According to PBEsol+D4+SOC, the (100) surface of CsSrCl3 (P4/mbm) (11.6 Å film) has an ionization energy of 6.78 eV.

According to MACE-MPA-0 (machine-learned potential), Ga₅N₆Sc (Pmm2) has a volume per atom of 12.1 Å³/atom.